Calculated properties

At the r²SCAN level, ScHfIrZn [F-43m, cubic] (remark: metallic, and in good metals electrons carry most of the heat) shows a Pugh ratio (K/G) of 2.44, a longitudinal elastic wave velocity (vl) of 4.51 km s⁻¹, a vt of 2.32 km s⁻¹, an average speed of sound of 2.60 km s⁻¹, a Debye temperature (ΘD) of 298 K and a minimum lattice thermal conductivity κ_min of 0.76 W/mK.

According to r²SCAN, Rb2TiO3 [Cmce] has a Pugh ratio (K/G) of 2.09, a longitudinal elastic wave velocity (vl) of 3.92 km s⁻¹, a vt of 2.12 km s⁻¹, an average speed of sound of 2.37 km s⁻¹, a Debye temperature (ΘD) of 260 K and a minimum lattice thermal conductivity κ_min of 0.62 W/mK.